DFT results

Q: What does DFT (PBE) give for BaLu4In5 (P4/mmm)?
A: The net spin moment is 0.00 Bohr magnetons per atom.

Q: What does the study of a defect (r2SCAN, against HSE06's band edges) give for a H interstitial defect in LuCdO(BO3) (Pnma)?
A: The ΔHf of the defect at EF = E_VBM + Eg/2 in its most favorable growth limit is 0.46 eV.

Task: estimate the r2SCAN+rVV10 result for TlBi(PO4)2 (I-4).
Answer: net spin moment 0.00 Bohr magnetons per atom

Task: estimate the DFT (r2SCAN) result for Mo2AlB2 (P4/mbm).
Answer: ρ 7.38 g/cc, ΔE vs. competing phases -2 meV atom⁻¹, E_coh 5.94 eV per atom and total DOS at the Fermi energy 0.45 per eV per atom

Q: What does BEEF-vdW give for ScTe5 (Cmcm) (compare: mixture)?
A: The energy of formation ΔEf at the BEEF-vdW level is -0.461 eV per atom, the σ(ΔEf) over the BEEF-vdW ensemble is 0.100 eV per atom, the ensemble error estimate for the energy with respect to the mixture of competing phases is 63 meV atom⁻¹ and the ensemble fraction with E < E(competing-phase mixture) is 24 %.

Q: What does r2SCAN+rVV10 give for TlLaTeSe (P3m1)?
A: The computed bandgap is 1.02 eV.

Task: estimate the DFT (PBE) result for the H-Si-Si(O)-H dimer configuration at a strain of −0.5%.
Answer: destabilization energy from strain and crowding 1.11 eV per dimer and ionization energy (IE) 4.82 eV

Q: What does r2SCAN+rVV10 give for Mg2PoTe (R-3m)?
A: The ρ is 5.88 g/cc, the ΔE vs. competing phases is 39 meV atom⁻¹ and the E_coh is 2.99 eV per atom.

Task: estimate the r2SCAN+rVV10 result for a Hf2Bi(001) slab (C2/m).
Answer: electron work function 3.77 eV

Task: estimate the DFT (r2SCAN) result for Cs4Sb2O5 (Cm).
Answer: net spin moment 0.00 Bohr magnetons per atom

Task: estimate the PBE activation and segregation energies in a Korhonen-type stress, solute and void model result for Cu with 0.15% In, 33 nm grains and Σ5(100) twist boundaries.
Answer: log10 lifetime (h) 2.37

Task: estimate the DFT (PBEsol) result for ErNiGe2 (Cmcm).
Answer: ρ 9.11 g/cc and total DOS at the Fermi energy 0.38 per eV per atom